DFT results

## Ta6WC7 (C2/m, No. 12), neutral missing W atom (v_W), 56 atoms per supercell, pure elements as reference
HSE06 results
remark: doubtful: it includes the strain energy of another functional's geometry
formation energy: 1.38 eV

## SnGe9 (I-4m2), neutral Ge vacancy (site 1 of 5), 30-atom cell, Ge-rich
LDA results
formation energy: 2.65 eV